Relaxed structures from a DFT study of WCl5 adsorbed on hydroxylated bixbyite In2O3(111), with 3.4 bridging OH per nm²

They can include metastable forms and reference structures, such as a clean host or a free molecule. Learned potentials proposed many of the starting structures, and made any amorphous part.

A slab (Cl5H12In48O78W, net moment 1 μB), relaxed in r2SCAN+rVV10 with the first 49 atoms held:
144
Lattice="14.3236 0 0 -7.1618 12.4046 0 0 0 32" pbc="T T F"
H 4.276 0.312 5.001
H 11.913 3.546 5
H 5.291 8.563 5
H 0.086 6.326 5.257
H -1.729 9.163 5.256
H 1.632 9.319 5.257
O 4.125 0.157 5.938
O 12.12 3.493 5.937
O 5.232 8.755 5.94
O -0.043 6.332 6.211
O 1.694 9.202 6.211
O -1.659 9.272 6.21
O 3.449 5.996 6.622
O -3.696 6.417 6.621
O 0.241 12.394 6.621
O 8.838 3.029 6.812
O 5.363 3.233 6.812
O 7.277 6.14 6.812
O 10.528 0.131 6.859
O 2.008 3.218 6.858
O 8.942 9.053 6.859
In -1.904 5.331 7.169
In 3.492 8.091 7.17
In -1.595 11.385 7.169
In 3.666 1.933 7.328
In 7.031 1.986 7.265
In 10.812 2.209 7.328
In 9.084 5.096 7.264
In 5.364 5.319 7.264
In 7 8.26 7.328
In -0.003 8.269 7.389
In 1.7 5.216 7.525
In -3.497 8.32 7.525
In 1.79 11.269 7.525
In 0.347 2.245 7.673
In -5.394 10.978 7.673
In 5.04 11.583 7.672
O 1.87 0.644 7.817
O 12.826 1.298 7.816
O 6.782 10.46 7.818
O -0.257 4.351 8.133
O 3.517 10.007 8.134
O -3.268 10.448 8.133
O 5.279 0.783 8.196
O 11.002 4.181 8.196
O 5.197 7.437 8.195
O -1.653 7.294 8.305
O 1.667 7.327 8.305
O -0.021 10.185 8.306
O 7.328 2.237 9.34
O 5.465 4.927 9.326
O 8.727 5.181 9.341
O 3.495 2.362 9.525
O 7.449 8.205 9.528
O 10.539 1.835 9.563
O 1.937 4.895 9.678
O -3.916 8.26 9.678
O 1.955 11.652 9.721
O 0.301 2.029 9.839
O -5.561 11.146 9.831
O 5.251 11.648 9.846
In 2.061 0.876 10.147
In 5.402 1.309 10.192
In 12.549 1.344 10.157
In 10.504 4.031 10.208
In 5.573 7.084 10.21
In 6.888 10.185 10.16
In 0.005 4.154 10.301
In -3.588 10.325 10.297
In 3.564 10.332 10.346
In 7.165 4.121 10.37
In 3.809 4.248 10.436
In -2.063 7.382 10.45
In 8.764 1.181 10.546
In 1.791 6.947 10.464
In 8.906 6.973 10.469
In 0.268 10.45 10.451
O -1.625 9.524 10.749
O -0.29 6.255 10.767
O 1.909 9.028 10.81
O -1.918 3.386 10.928
O -3.267 12.391 10.922
O 5.195 9.057 10.951
O 6.88 0.084 11.096
O 10.838 5.907 11.132
O 3.777 6.414 11.098
O 5.647 3.015 11.437
O 8.886 3.264 11.408
O 7 6.018 11.376
O 12.691 0.939 12.292
O 1.652 1.004 12.287
O 7.227 10.471 12.273
O 3.291 4.096 12.43
O -3.912 10.177 12.434
O 0.287 3.965 12.474
O 9.036 7.453 12.476
O 3.561 10.705 12.543
O 9.041 0.821 12.71
O 0.314 10.23 12.687
O 1.506 6.982 12.772
O -1.859 7.608 12.762
In -0.325 6.058 12.959
In -1.823 9.654 12.951
In -1.624 3.081 13.083
In 2.066 9.099 13.076
In 5.386 9.424 13.118
In -3.731 12.343 13.077
In 0.015 12.317 13.209
In -7.118 12.386 13.191
In 3.493 6.097 13.313
In -3.644 6.349 13.334
In 5.084 3.273 13.43
In 10.958 0.201 13.472
In 1.876 2.945 13.477
In 9.07 2.99 13.473
In 7.292 6.298 13.452
In 8.763 9.286 13.454
O 3.84 8.134 13.684
O -1.891 11.601 13.704
O -1.977 5.07 13.768
O 8.965 5.041 13.899
O 5.461 5.273 13.881
O 3.665 1.852 14.024
O 10.969 2.305 13.959
O 6.942 8.299 14.031
O 7 2.256 14.057
O 5.628 11.379 14.319
O 0.045 1.947 14.389
O -5.441 11.419 14.375
O -4.041 8.155 14.642
O 2.242 4.78 14.671
H 6.974 2.059 15.007
H -0.105 1.953 15.341
H 5.521 11.317 15.276
H -5.364 11.546 15.328
O 0.496 12.044 15.26
Cl 1.191 9.116 15.523
H 2.228 4.876 15.628
H -3.95 8.147 15.6
Cl 3.291 12.116 15.966
W 0.966 11.338 16.791
Cl -1.066 10.572 17.521
Cl 7.963 0.878 18.014
Cl 2.266 10.245 18.375

A slab (H12In48O78), relaxed in r2SCAN+rVV10 with the first 49 atoms held:
138
Lattice="14.3236 0 0 -7.1618 12.4046 0 0 0 28" pbc="T T F"
H 4.276 0.312 5.001
H 11.913 3.546 5
H 5.291 8.563 5
H 0.086 6.326 5.257
H -1.729 9.163 5.256
H 1.632 9.319 5.257
O 4.125 0.157 5.938
O 12.12 3.493 5.937
O 5.232 8.755 5.94
O -0.043 6.332 6.211
O 1.694 9.202 6.211
O -1.659 9.272 6.21
O 3.449 5.996 6.622
O -3.696 6.417 6.621
O 0.241 12.394 6.621
O 8.838 3.029 6.812
O 5.363 3.233 6.812
O 7.277 6.14 6.812
O 10.528 0.131 6.859
O 2.008 3.218 6.858
O 8.942 9.053 6.859
In -1.904 5.331 7.169
In 3.492 8.091 7.17
In -1.595 11.385 7.169
In 3.666 1.933 7.328
In 7.031 1.986 7.265
In 10.812 2.209 7.328
In 9.084 5.096 7.264
In 5.364 5.319 7.264
In 7 8.26 7.328
In -0.003 8.269 7.389
In 1.7 5.216 7.525
In -3.497 8.32 7.525
In 1.79 11.269 7.525
In 0.347 2.245 7.673
In -5.394 10.978 7.673
In 5.04 11.583 7.672
O 1.87 0.644 7.817
O 12.826 1.298 7.816
O 6.782 10.46 7.818
O -0.257 4.351 8.133
O 3.517 10.007 8.134
O -3.268 10.448 8.133
O 5.279 0.783 8.196
O 11.002 4.181 8.196
O 5.197 7.437 8.195
O -1.653 7.294 8.305
O 1.667 7.327 8.305
O -0.021 10.185 8.306
O 7.311 2.225 9.349
O 5.447 4.928 9.334
O 8.708 5.19 9.325
O 3.499 2.35 9.539
O 7.459 8.205 9.513
O 10.532 1.837 9.557
O 1.929 4.912 9.694
O -3.927 8.266 9.677
O 1.953 11.649 9.7
O 0.297 2.028 9.848
O -5.557 11.149 9.844
O 5.282 11.648 9.828
In 2.059 0.882 10.172
In 5.432 1.265 10.22
In 12.536 1.338 10.179
In 10.501 4.035 10.199
In 5.571 7.065 10.203
In 6.894 10.181 10.156
In -0.001 4.151 10.312
In -3.595 10.33 10.294
In 3.589 10.315 10.285
In 7.157 4.122 10.366
In 3.792 4.241 10.445
In -2.074 7.375 10.444
In 0.257 10.419 10.438
In 8.746 1.174 10.52
In 1.781 6.98 10.5
In 8.899 6.973 10.459
O -1.661 9.508 10.733
O -0.293 6.26 10.781
O 1.931 9.056 10.819
O -1.933 3.387 10.944
O 5.231 9.02 10.928
O -3.261 12.388 10.95
O 10.819 5.916 11.123
O 3.766 6.431 11.127
O -0.271 12.403 11.153
O 5.644 3.008 11.439
O 8.888 3.339 11.394
O 6.997 6.018 11.38
O 1.656 0.99 12.321
O 12.639 0.952 12.318
O 7.205 10.495 12.301
O 3.286 4.114 12.446
O 3.741 10.727 12.364
O 0.263 3.948 12.489
O 9.019 7.49 12.466
O -3.907 10.224 12.477
O 8.982 0.966 12.618
O 0.214 10.005 12.666
O 1.48 7.035 12.842
O -1.906 7.58 12.782
In -1.867 9.636 12.935
In -0.335 6.042 12.961
In -1.685 3.03 13.109
In 2.145 9.353 13.139
In 5.386 9.435 13.082
In -3.659 12.363 13.107
In 14.307 0.005 13.208
In 3.442 6.155 13.317
In -3.665 6.35 13.316
In 0.256 12.07 13.316
In 9.064 3.023 13.449
In 5.096 3.309 13.423
In 7.277 6.32 13.444
In 10.743 0.097 13.519
In 1.87 2.939 13.464
In 8.745 9.313 13.461
O -2.009 5.033 13.764
O 3.791 8.224 13.776
O -1.773 11.59 13.782
O 8.961 5.08 13.924
O 5.423 5.331 13.892
O 3.684 1.867 14.043
O 6.921 8.32 14.049
O 10.907 2.215 14.078
O 7.028 2.423 14.164
O 0.034 1.946 14.413
O 1.971 11.28 14.352
O -5.488 11.429 14.402
O 5.47 11.457 14.404
O 2.218 4.769 14.697
O -4.07 8.179 14.669
H 6.986 2.416 15.128
H -0.116 1.949 15.364
H 5.53 11.301 15.352
H -5.429 11.541 15.356
H -4.134 8.085 15.623
H 2.29 4.793 15.654
